RPBE//rev-vdW-DF2 predicts that the reaction Mo((CH3)3CN)2(N(CH3)2)2* → Mo((CH3)3CN)2(CH3NCH2)(N(CH3)2)* + H* on Mo(110) precovered with 4.6 O per nm² (1.75 nm² cell) has a transition-state energy referenced to the vapour-phase reactant of 0.90 eV and a ΔΔE_TS (covered − clean, each vs. gas phase) of 0.85 eV.
RPBE//rev-vdW-DF2 gives the reaction N2H4* → 2 NH2* on Ru(0001) precovered with 0.6 cymene per nm² (1.59 nm² cell, cymene: p-cymene) (remark: any barrier to entering the layer is left out) a transition-state energy referenced to the vapour-phase reactant of -0.19 eV.
optB88-vdW//rev-vdW-DF2 gives SiH2I2(ads) → SiHI2(ads) + H(ads) on tetragonal MoSi2(112) (Si termination, Si precoverage 16.9 nm⁻²) (1.24 nm² cell) (remark: the same calculation in rev-vdW-DF2 missed its lab check on clean surfaces' barriers; the layer has a lower arrangement that the search missed; the surface itself rearranges; counts from the reactant's rearranged layer; a lower path, on which other bonds change too, may exist) a transition-state energy referenced to the vapour-phase reactant of -0.50 eV.
RPBE//rev-vdW-DF2 gives the reaction Rh(acac)(cod)* → Rh(cod)* + acac* on Rh(111) precovered with 3.8 NH per nm² (1.57 nm² cell, acac: acetylacetonate, cod: 1,5-cyclooctadiene) (remark: any barrier to entering the layer is left out; DFT didn't follow the whole path) a transition-state energy referenced to the vapour-phase reactant of 1.74 eV.
optB88-vdW//rev-vdW-DF2 predicts that the reaction Ir(EtCp)(chd)* → Ir(cyclo[C(CHCH3)CHCHCHCH])(chd)* + H* on Ir(111) precovered with 1.2 (EtCp) per nm² (1.61 nm² cell, chd: 1,3-cyclohexadiene) (remark: the same calculation in rev-vdW-DF2 missed its lab check on clean surfaces' barriers; any barrier to entering the layer is left out) has a transition-state energy referenced to the vapour-phase reactant of -0.37 eV.
RPBE//rev-vdW-DF2 gives SiF2I2* dissociation into SiFI2* and F* on the Si-terminated C49-TiSi2(021) surface (a < c < b) (remark: the path may rise further; only an estimate, as no saddle converged) a transition-state energy referenced to the vapour-phase reactant of 1.04 eV.
rev-vdW-DF2 predicts that the surface dissociation step AlH(CH3)F* + * → AlH(CH3)* + F* on Al/Ir-terminated IrAl(110) (remark: this method missed its lab check; the saddle has no imaginary mode on a rigid slab) has a transition-state energy referenced to the vapour-phase reactant of -2.08 eV.
RPBE//rev-vdW-DF2 predicts that the reaction Sc(Me-amd)3* → Sc(Me-amd)2* + Me-amd* on Al/Sc-terminated Al3Sc(111) (Me-amd: N,N'-dimethylacetamidinate) has a transition-state energy referenced to the vapour-phase reactant of 0.43 eV.